ordered Mg0.75Zn0.25CN2 in R-3m was studied in HSE06, where its ΔEf equals -0.49 eV/atom.